Computed values

Crystal, Symmetry, Case, Method, Remark, Result, experiment
(112̄0) Si₂TaTi surface, R3̄m, 3.6 Å thick film, DFT (PBE), -, density of states within about 0.2 eV of the Fermi level 0.627 states/eV per atom, -
O₄SiSn, Cmmm, -, DFT (PBEsol), -, calculated band gap 1.72 eV, -
molybdite (molybdic anhydride), -, "two-dimensional crystal, 2 ML", PBE0@PBE, -, electron affinity 5.80 eV, MoO3 (Pnma): electron affinity 6.4 eV
TaWSe4, Pmmn, -, MACE-MPA-0 (machine-learned potential), doubtful: it includes the strain energy of another functional's geometry, formation energy -0.67 eV per atom, -